Calculated properties

Formula & Symmetry & Case & Functional & Rigidity modulus [GPa] & Elastic modulus [GPa] \\
\hline
Zn2SiO4 phase III & - & - & r2SCAN & 38 & 99 \\
monoclinic GeP & - & - & r2SCAN & 20 & 47 \\
Os2IrO6 & P4_2/mnm & - & PBEsol & 100 & 270 \\
FeIr4Al3 & P4/mmm & - & r2SCAN & 126 & 325 \\
Al5Fe6Nb & P2/m & - & r2SCAN & 77 & 192 \\
Al6Fe3MoSi2 & C222 & NM calculation & r2SCAN & 108 & 270 \\
B3AsO6 & R3 & - & r2SCAN+rVV10 & 32 & 73 \\
Cr3O5 & P-1 & - & r2SCAN+U & 77 & 199 \\
Ca2LuY2Co5C5 & P42/mmc & - & r2SCAN & 60 & 153 \\
Ga3VO7 & R3m & - & r2SCAN & 58 & 155 \\
ReWCN & P6_3/mmc & - & r2SCAN & 267 & 656 \\
CrIn3O6 & R-3 & - & r2SCAN+U & 72 & 191 \\
BaRb6I8 & Fm-3m & - & r2SCAN & 5 & 12 \\
Sc3YO6 & R3 & - & PBEsol & 77 & 202 \\
Ga6FeLa2 & Fm-3m & - & PBEsol & 45 & 115 \\
SbI2Cl & P2_1 & - & r2SCAN+rVV10 & 5 & 13 \\